Computed values

* A15 AlMo$_{3}$ (Pm-3n), Ru substitutional on Mo (Ru$_{\mathrm{Mo}}$), on 1 of 24 sublattice sites: PBEsol substitution energy 0.16 eV
* CoLiRb$_{2}$Cl$_{6}$ (P-3m1), (11-20) surface plane, film 13.7 angstroms in thickness: vdW-DF3-opt2 (remark: doubtful: it includes the strain energy of another functional's geometry) surface energy per unit area 0.28 J/m^2
* YNiCuSi2 (I-4m2): r2SCAN-L near-Fermi-level density of states (DOS, window half-width ≈ 0.2 eV) 0.386 states/eV per atom
* PdGa4Al (I4/mcm): HISS K$_{0}$ 95 GPa
* Nb$_{4}$Ta$_{2}$CN$_{5}$ (P-6m2), O substitutional on N (O$_{\mathrm{N}}$) (site 1 of 3), on 1 of 20 sublattice sites: r2SCAN near-Fermi-level density of states (DOS, window half-width ≈ 0.4 eV) 0.238 states/eV per atom
* Sr2Zn2GeSn (P-6m2), Si substituting for Ge, 1 in 4: r2SCAN substitution energy 0.39 eV
* ordered Sn$_{0.125}$Ge$_{0.875}$Se (Pm), neutral missing Se atom (v$_{\mathrm{Se}}$) (site 5 of 8), 32-atom supercell, referenced to the pure elements: rVV10 defect formation energy 1.94 eV
* PtLu$_{2}$ (Pnma), (010) surface plane, film 9.2 angstroms in thickness: rMS-RPBEl near-Fermi-level density of states (DOS, window half-width ≈ 0.4 eV) 0.879 states/eV per atom
* Al$_{3}$GaIn$_{2}$As$_{6}$ (P1), Tl substitutional on Ga (Tl$_{\mathrm{Ga}}$), on 1 of 4 sublattice sites: r2SCAN cell parameter a 4.124 Å, unit-cell parameter b 8.257 Å, unit-cell edge length c 9.228 Å, mean dopant-site bond length (CN = 4) 2.677 Å, change in cell volume per atom 1.159 %
* CrNaSe$_{2}$ (R3m): DD-r2SCANH calculated width of the largest electronic gap close to E$_{F}$ 1.333 eV, calculated HOMO-LUMO energy gap ΔE$_{HL}$ 1.333 eV, maximum site-projected spin moment 3.219 μ_B [observed: CrNaSe2 (R-3m): ordered moment = 2.3 μB (for Cr, neutron diffraction)]
* A15 V3Ge (Pm-3n), Mo substituting for Ge, 1 in 8: r2SCAN substitution energy 1.23 eV
* Cu$_{7}$GaPt$_{8}$ (C2/m), dopants close together: HSE06 near-Fermi-level density of states (DOS, window half-width ≈ 0.4 eV) 0.329 states/eV per atom